DFT results

Compound  Space group  Case  Method  Computed direct band gap [eV]
Al₂GaInP₄  P4̄2m, no. 111  uniaxial [001] strain of +2.4%  DD-r2SCANH  2.281